Within DFT-PBE, ordered Ge₀.₂₅Si₀.₇₅O₂ [P321, #150] (remark: doubtful: it includes the strain energy of another functional's geometry) is found to have an E − E(P3 ordering) of 0.083 meV atom⁻¹.